Computed values

ethylenediamine-assisted hydrolysis of the Si–O bond in Si(OSiH₃)₃-OH (SiO₂ cluster model) in aqueous solution, 3 additional explicit water molecules, 1 M etchant, associative pathway, not the lowest path found | r²SCAN-D4/SMD//B3LYP-D4 (remark: this method missed its lab check) | activation free energy at 25 °C (largest rise from the reactants or any earlier minimum): 55.6 kJ mol⁻¹
vacuum-separated ZrO₂ (010) slab containing 6 cation planes and constructed from the antipolar orthorhombic structure (space group Pbca), hkl in the 10.1 × 5.3 × 5.1 Å cell setting, 5 H₂O/51 Å² adsorbed on each face | one-shot HSE06 on r²SCAN+rVV10 orbitals and geometries (remark: the same calculation in r2SCAN+rVV10 missed its lab check; the bare film is only metastable) | adsorption energy per H₂O relative to the bare film (negative if favorable): -1.063 eV